- cristobalite-type germanium dioxide (space group P4_12_12), Fe_Ge defect, 1-in-8 replacement: PBEsol+SOC M_tot per cell 3.998 μ_B, max. atomic spin moment m_s 3.037 μ_B, highest atom-resolved orbital moment m_L in absolute value 0.010 μ_B
- Cs2PtH4 (space group P4_2/mnm), Fe_Pt defect, 1-in-4 replacement: r²SCAN M_tot per cell 2 μ_B, max. atomic spin moment m_s 2.137 μ_B
- TaNbO5 (space group C2), F_O defect (site 1 of 6), 1-in-30 replacement: v2-sregTM M_tot per cell 1.018 μ_B, max. atomic spin moment m_s 0.578 μ_B
- zirconium vanadate (space group Pa-3), W_Zr defect, 1-in-4 replacement: AK13 (remark: doubtful: the moment doesn't fit the electron count, so bands are partly filled on this k-mesh) M_tot per cell 0.500 μ_B, max. atomic spin moment m_s 0.201 μ_B
- Ca5As4P4 (space group C2/m), Sn_As defect, 1-in-8 replacement: PBEsol (remark: doubtful) M_tot per cell 0.333 μ_B, max. atomic spin moment m_s 0.057 μ_B
- Nb2Sb12Te21 (space group R-3), well-separated dopants: HSE06 M_tot per cell 4 μ_B, max. atomic spin moment m_s 1.507 μ_B
- Zr10FeSb5 (space group C2), neutral Sb vacancy (next to 2 Fe and 8 Zr), 32-atom cell: BEEF-vdW (remark: doubtful) M_tot per cell 2.424 μ_B
- MgSiO3 post-perovskite (space group Cmcm), Ag substituting for Mg, 1 in 12: LMBJ M_tot per cell 1 μ_B, max. atomic spin moment m_s 0.508 μ_B
- Mg2MnO3 (space group Immm), Au_Mn defect, 1-in-6 replacement: r²SCAN M_tot per cell 4 μ_B, max. atomic spin moment m_s 4.323 μ_B
- kesterite-type Cu2ZnGeTe4, Mn_Zn defect, 1-in-4 replacement: optB88-vdW (remark: doubtful: the moment doesn't fit the electron count, so bands are partly filled on this k-mesh) M_tot per cell 4.863 μ_B, max. atomic spin moment m_s 4.409 μ_B
- zinc indium sulfide, neutral Vac_S defect (next to 3 Zn) in a sheet, 28-atom supercell: PBEsol (remark: doubtful: the moment doesn't fit the electron count, so bands are partly filled on this k-mesh) M_tot per cell 0.949 μ_B, max. atomic spin moment m_s 0.064 μ_B
- Cd2SnSe4 (space group I-42m), Sb_Se defect, 1-in-20 replacement: GAM M_tot per cell 1 μ_B, max. atomic spin moment m_s 0.282 μ_B
- MgY2GeO6 (space group R-3), neutral Vac_Ge defect, 40-atom supercell: r²SCAN M_tot per cell 4 μ_B, max. atomic spin moment m_s 0.523 μ_B
- YHBr2 (space group R3m), neutral Vac_H defect, 28-atom supercell: LDA M_tot per cell 1.001 μ_B, max. atomic spin moment m_s 0.177 μ_B
- MgCd5S2Se4 (space group R3), In_Cd defect (next to 1 S and 3 Se), 1-in-10 replacement: PBEsol (remark: doubtful: the moment doesn't fit the electron count, so bands are partly filled on this k-mesh) M_tot per cell 0.629 μ_B, max. atomic spin moment m_s 0.112 μ_B
- Hf2Sn2PtSe10, As substituting for Se (site 3 of 10) in a sheet, 5% As: PBEsol (remark: doubtful) M_tot per cell 0.255 μ_B, max. atomic spin moment m_s 0.034 μ_B
- chalcopyrite silver gallium telluride, Zr_Ag defect, 1-in-8 replacement: r²SCAN (remark: doubtful: the moment doesn't fit the electron count, so bands are partly filled on this k-mesh) M_tot per cell 1.815 μ_B, max. atomic spin moment m_s 0.949 μ_B
- LiSr3TaO6 (space group R-3c), Cd_Li defect, 1-in-4 replacement: r²SCAN M_tot per cell 1 μ_B, max. atomic spin moment m_s 0.218 μ_B
- CaAl2SiO6 (space group Cc), Ge substituting for Al (4-fold site), 1 in 8: r²SCAN M_tot per cell 1 μ_B, max. atomic spin moment m_s 0.166 μ_B
- Rb4AuICl2 (space group P2/m), O_Cl defect (site 2 of 2), 1-in-8 replacement: PBEsol M_tot per cell 1 μ_B, max. atomic spin moment m_s 0.965 μ_B
- Sr2SnO4 (space group Cmce), Rb substituting for Sr, 1 in 8: PBEsol M_tot per cell 1 μ_B, max. atomic spin moment m_s 0.438 μ_B
- t-zirconia, Rh_Zr defect, 1-in-16 replacement: AK13 M_tot per cell 0.999 μ_B, max. atomic spin moment m_s 0.707 μ_B
- BaCF (space group C2/m), B_C defect, 1-in-8 replacement: r2SCAN+D4 M_tot per cell 1 μ_B, max. atomic spin moment m_s 0.187 μ_B
- Ba3PtO4 (space group I4/mmm), neutral Vac_Pt defect, 32-atom supercell: mBEEF M_tot per cell 2 μ_B, max. atomic spin moment m_s 0.434 μ_B